| formula | symmetry | case | experiment | method | remark | formation enthalpy [eV] |
|---|---|---|---|---|---|---|
| orthorhombic CoNi3Si8 | Pmmm | neutral antisite Co on the Ni sublattice (site 2 of 2), relative to the pure elements, supercell of 24 atoms | - | SevenNet-l3i5 (machine-learned potential) | - | -0.44 |
| Au | - | neutral N in an interstitial position, relative to the pure elements, supercell of 27 atoms | - | SevenNet-l3i5 (machine-learned potential) | - | 3.60 |
| Bi5SbSeTe8 | - | neutral antisite Se on the Te sublattice (site 3 of 8) in a sheet, relative to the pure elements, supercell of 30 atoms | - | PBE+D3(BJ) | doubtful: it includes the strain energy of another functional's geometry | -0.37 |
| matlockite-type BaFI | - | neutral F vacancy, relative to the pure elements, supercell of 24 atoms | - | SevenNet-0 (machine-learned potential) | doubtful: it relaxed to a cell whose proportions differ from the given one's by over 8% | 4.90 |
| rhombohedral Hf2CO | R-3m | neutral Hf vacancy, relative to the pure elements, supercell of 28 atoms | - | PBEsol | - | 2.49 |
| SnSiO4 | Cmmm | neutral Sn-on-Si antisite, under +0.8% of biaxial strain in the (001) plane ({001} on the underlying tetragonal axes), 24-atom cell, from the pure elements | - | MACE-MPA-0+D3(BJ) (machine-learned potential) | - | 3.15 |
| orthorhombic GeSi3O8 | Cmmm | neutral antisite Si on the Ge sublattice, relative to the pure elements, supercell of 48 atoms | - | PBE | doubtful | -3.09 |
| In3GaSe2S2 | P3m1 | neutral In interstitial, 32-atom cell, from the pure elements | - | r2SCAN+D3(BJ) | doubtful: it includes the strain energy of another functional's geometry | 1.87 |
| TaSi3C4 | P3m1 | neutral C vacancy (site 1 of 4), 32-atom cell, from the pure elements | - | PBEsol | - | 0.51 |
| monoclinic HfZrO4 | Pc | neutral antisite Zr on the Hf sublattice, relative to the pure elements, supercell of 24 atoms | - | MACE-MPA-0 (machine-learned potential) | - | 0.62 |
| triclinic InAlAs2 | P1 | neutral As vacancy (site 1 of 6), relative to the pure elements, supercell of 24 atoms | - | LDA | doubtful: it includes the strain energy of another functional's geometry | 3.45 |
| rhombohedral Mg3Zn2O5 | R-3m | neutral Zn vacancy, relative to the pure elements, supercell of 40 atoms | - | PET-OMat-S+D3(BJ) (machine-learned potential) | - | 4.99 |
| Ca3Zr3Sn2C2 | P-4m2 | neutral Sn-on-Zr antisite (site 2 of 2), 30-atom cell, from the pure elements | - | PET-OMat-S (machine-learned potential) | - | 1.84 |
| trigonal Ga4TeSe2S | P3m1 | neutral Ga self-interstitial, relative to the pure elements, supercell of 48 atoms | - | optB88-vdW | doubtful: it includes the strain energy of another functional's geometry | 1.69 |
| monoclinic In3Ga2As5 | Cm | neutral In vacancy (site 2 of 3), relative to the pure elements, supercell of 30 atoms | - | PBEsol | - | 2.78 |
| orthorhombic In2GaAlP4 | Pmm2 | neutral antisite In on the Ga sublattice, relative to the pure elements, supercell of 32 atoms | - | PBE | - | 0.33 |
| monoclinic Ti2IrPdSi4 | Pm | neutral Si self-interstitial, relative to the pure elements, supercell of 32 atoms | - | PBE | - | 1.34 |
| Pd | - | neutral vacancy, relative to the pure elements, supercell of 27 atoms | Pd (fcc, Fm-3m): vacancy formation energy 1.85 eV | PBEsol | - | 1.51 |
| TaWMo2Se8 | Pmm2 | neutral Se vacancy (site 1 of 4), 24-atom cell, from the pure elements | - | LDA | doubtful: it includes the strain energy of another functional's geometry | 3.54 |
| hexagonal HfZrN2 | P-6m2 | neutral Hf vacancy, relative to the pure elements, supercell of 36 atoms | - | LDA | doubtful: it includes the strain energy of another functional's geometry | 4.90 |
| trigonal HfTaNbC3 | P3m1 | neutral antisite Hf on the Nb sublattice, relative to the pure elements, supercell of 24 atoms | - | LAK | doubtful: it includes the strain energy of another functional's geometry | -0.88 |
| Si2SnGe | Pmm2 | neutral Si vacancy (next to 4 Ge), 24-atom cell, from the pure elements | - | r²SCAN | - | 2.75 |
| orthorhombic TaWN2 | Pmm2 | neutral Ta vacancy, relative to the pure elements, supercell of 32 atoms | - | r²SCAN | - | -0.37 |
| rhombohedral Ti2N2ClBr | R3m | neutral antisite N on the Cl sublattice, relative to the pure elements, supercell of 24 atoms | - | PET-OMat-S+D3(BJ) (machine-learned potential) | - | 4.86 |
| NiCu2Al4 | R3m | neutral Ni-on-Al antisite (site 3 of 4), 28-atom cell, from the pure elements | - | r²SCAN | doubtful: it includes the strain energy of another functional's geometry | -0.60 |
| rhombohedral Mg2Zn3O5 | R3m | neutral Mg self-interstitial, relative to the pure elements, supercell of 30 atoms | - | PBE | - | 0.72 |
| trigonal MgZnO2 | P3m1 | neutral Zn vacancy (site 1 of 2), relative to the pure elements, supercell of 32 atoms | - | PBE | - | 5.35 |
| NaZnAs | P4/nmm | neutral Na-on-As antisite, under +2.25% of biaxial strain in the (001) plane, 24-atom cell, from the pure elements | - | LDA | doubtful: it includes the strain energy of another functional's geometry | 2.48 |
| hexagonal CdZn2O3 | P6_3mc | neutral Cd vacancy, relative to the pure elements, supercell of 36 atoms | - | PBE+D3 | doubtful: it includes the strain energy of another functional's geometry | 4.42 |
| KZn4As3 | P4/mmm | neutral K vacancy, 32-atom cell, from the pure elements | - | PET-OMAD-S (machine-learned potential) | - | 1.96 |
| trigonal MgZn3O4 | P3m1 | neutral Li in an interstitial position, relative to the pure elements, supercell of 32 atoms | - | MACE-MPA-0 (machine-learned potential) | - | 0.08 |
| Mg2ZnO3 | P-3m1 | neutral O vacancy (next to 6 Mg), 24-atom cell, from the pure elements | - | MACE-MPA-0 (machine-learned potential) | - | 7.36 |